Computed values

Calculations on silver zinc tin sulfide (Pm) with r2SCAN+rVV10 yield a crystal density of 5.35 g cm⁻³, a decomposition energy ΔEd (compound minus competing phases) of 76 meV/atom and an atomization energy per atom of 3.39 eV atom⁻¹. Experiment gives Ag2ZnSnS4 (pirquitasite, I-4) a density of 4.822 g/cm³ (X-ray density, natural mineral).
With HSE, we obtain for Ca₂BiI (R3̄m) a HSE06 hole complexity factor of 1.1, a hole mass mh along the lowest-mass direction with the HSE06 hybrid functional of 0.28 m₀, a largest eigenvalue of the HSE06 hole effective mass tensor of 1.44 m₀, a minimum vertical separation between the two highest valence bands near the VBM (HSE06) of 0.53 eV, an assured HSE06 complexity factor for holes of 1.1 and an assured m*_DOS,h (HSE06) of 0.41 m₀.
With r²SCAN, we obtain for KCa₂W₂ReO₁₂ (C2/c) a bulk modulus B of 57 GPa.
With r²SCAN, we obtain for LaAgAlTaO6 (F-43m) a bulk modulus B of 206 GPa.
Calculations on α-titanium aluminum carbide 312 with r²SCAN yield a net spin moment of 0.00 Bohr magnetons per atom.
With r2SCAN+U, we obtain for Al₃VO₆ (P1̄) a maximum local magnetic moment of 1.49 μB and a FM stabilisation energy against the most favourable competing order of -17.9 meV per magnetic atom.
Calculations on Ba2Sr2Hf3Nb4O15 (P4/mmm) with r²SCAN yield a net spin moment of 0.00 Bohr magnetons per atom.
With an estimate of Ce³⁺'s light (r2SCAN+U ΔSCF and a learned potential's force constants, scaled to measurement), we obtain for LiGdSi2N4 (Pc) an est. Ce(III) 5d-to-4f transition energy in emission of 2.53 eV.
With r2SCAN+rVV10, we obtain for the (103) surface of ThSnTe3 (Pnma) (remark: perhaps lowered by a distortion) a specific surface energy of 0.18 J m-2.
Calculations on Ni₇Ga₂O₁₀ (P2₁/m) with r2SCAN+U yield a G of 102 GPa and an E-modulus of 262 GPa.
With r2SCAN+rVV10, we obtain for CsLiBa₂La₄NF₁₅ (Cmmm) a net spin moment of 0.00 Bohr magnetons per atom.
With r2SCAN+rVV10, we obtain for BaLaHOF₂ (P2₁/m) a mean atomic volume of 16.3 A^3/atom.